Computed values

Crystal	Space group	Theory	net spin moment [Bohr magnetons per atom]
HfVO4	P21/c	DFT (PBEsol)	0.17